Simulation summary

Within r2SCAN, orthorhombic YAsTe (space group Pnma) is found to have a hole mass in the lightest direction of 0.24 mₑ, a hole mass in the heaviest direction of 0.83 mₑ, a density-of-states mass of the holes of 1.54 mₑ, a holes' distance to the next band at their edge of 0.69 eV, a holes' least distance to the next band, among the states near their edge of 0.00 eV and a distance from the holes' edge to the other spin's of 0.00 eV.

LiNiMnO4 (space group Imma) was studied in r2SCAN+U, where its hole mass in the lightest direction equals 1.34 mₑ, its hole mass in the heaviest direction equals 2.99 mₑ, its density-of-states mass of the holes equals 2.00 mₑ, its holes' distance to the next band at their edge equals 0.01 eV, its holes' least distance to the next band, among the states near their edge equals 0.01 eV and its distance from the holes' edge to the other spin's equals 1.28 eV.